Computed values

Q: What does r²SCAN+rVV10//rev-vdW-DF2 give for the reaction SiI2N(CH3)2* → SiIN(CH3)2* + I* on Mo/Si-terminated tetragonal MoSi2(110) (remark: not checked against measurements; an adsorbate has partly split)?
A: The ΔE of reaction with adsorbates at infinite separation is -0.11 eV.

Task: estimate the RPBE//r²SCAN+rVV10 result for the reaction O-H* + ZrCp(NMe2)3 → O-Zr(NMe2)3* + CpH (first ligand exchange) on (101)-oriented alpha-cristobalite SiO2 with a silanol number of 4.9 OH/nm2 (all single silanols) (lateral cell size 1.63 nm²) (remark: not checked against measurements; other bonds change too).
Answer: ΔE_rxn (separated reactants → separated products) -1.05 eV and energy change on going from infinitely separated reactants to surface-bound products, before any desorb -0.02 eV

Q: What does RPBE//rev-vdW-DF2 give for NH3* → NH2* + H* on Ru(0001) precovered with 2.9 PF3/nm² (lateral cell area: 1.02 nm²) (remark: not checked against measurements)?
A: The ΔE of reaction with adsorbates at infinite separation is 0.14 eV.

Q: What does optB88-vdW//rev-vdW-DF2 give for the reaction SiH3CH3* → SiH2CH3* + H* on Si-terminated PtSi(011) (axes b < a < c) precovered with 3.8 CH2CHCH2 per nm² (1.58 nm² cell) (remark: not checked against measurements)?
A: The ΔE of reaction with adsorbates at infinite separation is -0.63 eV.